DFT results

Q: What does SevenNet-l3i5 (machine-learned potential) give for Mo3NbN4 in Pm-3m?
A: The single-crystal elastic constant C11 is 540.9 GPa, the single-crystal elastic constant C12 is 217.6 GPa and the single-crystal elastic constant C44 is -40.58 GPa.